Computed values

Crystal & Case & Theory & Remark & Result \\
\hline
hydrogen-terminated silicon (111) surface (one H per topmost atom) after replacing 0.9 hydrogen atoms per square nanometer with iodine & recoil ejection of I from the surface, outermost I atom with 1 I-Si bond to the surface, 4.247 eV recoil along the outward surface normal, 1.15 nm² cell, 0 K, single trajectory & r2SCAN molecular dynamics & - & ΔPE at 20.59 fs 0.60 eV; ΔPE at 44.79 fs 1.47 eV; ΔPE at 73.39 fs 2.42 eV; ΔPE at 108.59 fs 3.24 eV; ΔPE at 156.99 fs 3.26 eV \\
pristine Mo(110) & one impact of a neutral 25 eV Kr atom, incidence along the surface normal, impact parameter 0.87 Å with respect to first-layer Mo and 0.84 Å with respect to Mo at 2.1 Å depth, surface temperature 0 K, depth counted downward from the top host atom & r2SCAN molecular dynamics & one trajectory, not a mean & ΔPE at 51.2 fs 8.13 eV; ΔPE at 77 fs 10.98 eV; ΔPE at 104.4 fs 12.54 eV; ΔPE at 130.3 fs 15.17 eV; ΔPE at 179.2 fs 12.03 eV; ΔPE at 203.5 fs 10.30 eV \\
low-quartz SiO₂(0001) with 9.7 geminal silanol groups per square nanometre & one impact of a neutral 25 eV Ar atom, polar angle 0°, impact parameter 1.53 Å relative to the outermost O and 1.77 Å relative to H 0.1 Å below the top, 0 K, depth referenced to the highest host atom (negative above) & r2SCAN molecular dynamics & the total energy wasn't well conserved; one trajectory, not a mean & ΔPE at 33.9 fs 10.66 eV; ΔPE at 46.9 fs 11.18 eV; ΔPE at 106 fs 12.87 eV; ΔPE at 163.2 fs 11.45 eV; ΔPE at 212.1 fs 10.21 eV; ΔPE at 248.9 fs 8.82 eV \\
surface obtained by adding 9.1 O atoms per nm² to bare Cu(111) & recoil ejection of O from the surface, O sitting 1.45 Å below the top atom, 4-fold coordinated to substrate Cu, one run after a 7.426 eV kick straight out along the normal, lateral cell area 0.66 nm², 0 K & r2SCAN molecular dynamics & - & ΔPE at 5.8 fs 0.85 eV; ΔPE at 12.15 fs 2.28 eV; ΔPE at 18.14 fs 3.33 eV; ΔPE at 26.28 fs 4.21 eV; ΔPE at 35.59 fs 4.88 eV; ΔPE at 46.14 fs 5.33 eV \\
initially bare Al(110), then modified (added O: 6.7 per nm²) & recoil ejection of Al from the surface, kick along the outward normal to the Al atom, which has 7 Al-Al and 4 Al-O bonds to the surface and lies 1.75 Å below the highest atom, 0.90 nm² cell at 0 K, one trajectory after a recoil of 8.683 eV & r2SCAN molecular dynamics & - & ΔPE at 6.97 fs 0.94 eV; ΔPE at 14.47 fs 1.96 eV; ΔPE at 21.32 fs 3.41 eV; ΔPE at 30.89 fs 4.11 eV; ΔPE at 41.97 fs 4.86 eV; ΔPE at 52.51 fs 5.24 eV \\
initially bare TiN(100), after adding 8.4 Cl per nm² & one impact of a neutral 50 eV Ar atom, θ_in = 0°, aimed 0.1 Å from the topmost atom, here Cl, along a line 0.10 Å from Cl 2.2 Å above the top and 0.10 Å from Ti in the top level, surface at 0 K, depth below the host's top atom, negative if above & r2SCAN molecular dynamics & one trajectory, not a mean & ΔPE at 45.4 fs 26.75 eV; ΔPE at 70 fs 30.41 eV; ΔPE at 94.6 fs 31.37 eV; ΔPE at 119.5 fs 28.68 eV; ΔPE at 164 fs 26.70 eV; ΔPE at 186.5 fs 26.81 eV \\
hydroxylated monoclinic HfO₂(1̄11) surface (terminal OH 2.3 nm⁻², bridging OH 2.3 nm⁻²) after OH-to-F substitution of 3.1 nm⁻² & recoil ejection of HfF from the surface, single trajectory, E_recoil = 22.49 eV, HfF with its bridging ligands kicked collectively along the outward normal, 6 Hf–O + 1 F–Hf bonds to the surface, Hf depth 2.66 Å below the top atom, cell area 1.31 nm², 0 K & r2SCAN molecular dynamics & may be off, as the trajectory didn't conserve energy well & ΔPE at 259.3 fs 16.10 eV \\
unsupported ML h-BN & one impact of a neutral 25 eV H atom, polar angle 0°, impact parameter 0.71 Å relative to the outermost B and 0.73 Å relative to the outermost N, 0 K, depth referenced to the highest host atom (negative above) & r2SCAN molecular dynamics & one trajectory, not a mean & ΔPE at 0.1 fs -0.04 eV; ΔPE at 1 fs 0.01 eV; ΔPE at 2 fs 0.46 eV; ΔPE at 2.9 fs 2.35 eV; ΔPE at 3.8 fs 10.50 eV; ΔPE at 3.9 fs 12.27 eV \\
pristine Ru(0001) & one impact of a neutral 75 eV Ar atom, incidence along the surface normal, impact parameter 0.77 Å with respect to first-layer Ru and 1.30 Å with respect to Ru at 2.0 Å depth, surface temperature 0 K, depth counted downward from the top host atom & r2SCAN molecular dynamics & one trajectory, not a mean & ΔPE at 133.5 fs 37.46 eV; ΔPE at 555.3 fs 20.03 eV \\
β-Si3N4(0001) with 6.0 NH2 and 6.0 NH per nm², after adding 2.7 HCl per nm² & one impact of a neutral 50 eV Ar atom, incident along the normal, on a line that passes 1.67 Å from Cl 1.9 Å above the top and 1.51 Å from H 0.5 Å above the top, slab at 0 K, depths below the host's highest atom, negative above it & r2SCAN molecular dynamics & one trajectory, not a mean & ΔPE at 0.8 fs -0.01 eV; ΔPE at 5 fs 0.08 eV; ΔPE at 9.2 fs 0.67 eV; ΔPE at 13.4 fs 2.83 eV; ΔPE at 17.7 fs 5.81 eV; ΔPE at 22.2 fs 4.68 eV \\
Cl-terminated Ge(100)-(2×1) (one Cl per dimer atom) & one impact of a neutral 25 eV Ar atom, θ_in = 0°, aimed 0.1 Å from the topmost atom, here Cl, along a line 0.10 Å from Cl 2.0 Å above the top and 0.69 Å from Ge in the top level, surface at 0 K, depth below the host's top atom, negative if above & r2SCAN molecular dynamics & one trajectory, not a mean & ΔPE at 70.6 fs 7.29 eV; ΔPE at 99.7 fs 12.46 eV; ΔPE at 129.7 fs 13.14 eV; ΔPE at 171.7 fs 18.11 eV; ΔPE at 465.7 fs 12.85 eV \\
clean (110) surface of In₀.₅Ga₀.₅As & recoil ejection of In from the surface, initial kinetic energy 6.46 eV on the In atom 0.71 Å beneath the highest atom (In-As bonds to the surface: 3), velocity 25° from the outward normal at a random open azimuth, 1.46 nm² cell, 0 K, one trajectory & r2SCAN molecular dynamics & - & ΔPE at 160.41 fs 3.90 eV; ΔPE at 194.37 fs 4.27 eV; ΔPE at 231.06 fs 4.35 eV; ΔPE at 269.48 fs 4.32 eV \\
pristine Fe(100) & recoil ejection of Fe from the surface, outward impulse perpendicular to the surface on the uppermost Fe atom with 9 Fe–Fe bonds to the slab, recoil energy 5.865 eV, 0 K cell of area 0.65 nm², single simulation & r2SCAN molecular dynamics & - & ΔPE at 137.11 fs 5.16 eV; ΔPE at 170.74 fs 5.30 eV \\
bare W(110) & one impact of a neutral 50 eV Ar atom, incident at 75° from the normal, on a line that passes 1.79 Å from W at the top and 1.24 Å from W at the top, slab at 0 K, depths below the host's highest atom, negative above it & r2SCAN molecular dynamics & one trajectory, not a mean & ΔPE at 0.8 fs -0.02 eV; ΔPE at 5 fs -0.03 eV; ΔPE at 9.2 fs -0.02 eV; ΔPE at 13.4 fs -0.02 eV; ΔPE at 17.6 fs -0.02 eV; ΔPE at 21.8 fs -0.01 eV \\
monolayer WS₂ & one impact of a neutral 15 eV Ar atom, normal-incidence trajectory aimed 0.1 Å off the highest atom (S), 0.10 Å from S at the top and 1.73 Å from W at depth 1.6 Å below the top, slab at 0 K, depths from the highest host atom, positive downward & r2SCAN molecular dynamics & one trajectory, not a mean & ΔPE at 1.3 fs -0.01 eV; ΔPE at 8.9 fs 0.10 eV; ΔPE at 16.7 fs 1.11 eV; ΔPE at 25.1 fs 5.58 eV; ΔPE at 29.4 fs 7.77 eV; ΔPE at 58.5 fs 8.99 eV \\
initially bare amorphous InGaZnO4, then modified (O replaced by 2 F: 7.7 per nm²) & recoil ejection of In from the surface, kick along the outward normal to the In atom, which has 2 In-O and 4 In-F bonds to the surface and lies 1.78 Å below the highest atom, 1.16 nm² cell at 0 K, one trajectory after a recoil of 8.822 eV & r2SCAN molecular dynamics & may be off, as the trajectory didn't conserve energy well; a learned potential made the glass & ΔPE at 226.31 fs 7.17 eV; ΔPE at 271.31 fs 6.27 eV \\